HSE06 predicts that TlOH·H2O in Cmc2_1, #36 has a computed minimum vertical gap between the valence and conduction bands of 4.08 eV.

HSE06 gives NiCaK2F6 in Fm-3m, #225 a computed minimum vertical gap between the valence and conduction bands of 6.73 eV.

PBE gives monoclinic lithium barium orthophosphate a computed minimum vertical gap between the valence and conduction bands of 5.06 eV.

HSE06 gives BiYOSe2 in P-3m1, #164 a computed minimum vertical gap between the valence and conduction bands of 2.03 eV.